ZrCu2Te3 in C2/m, no. 12, pressure: 4 GPa
functional: r2SCAN
mean density of states in a window of roughly ±0.4 eV centred on EF: 0.107 states/eV per atom

YBr3 in C2/m
functional: rVV10
lowest optical-branch frequency at the BZ center (negative for an imaginary mode): 42.04 cm⁻¹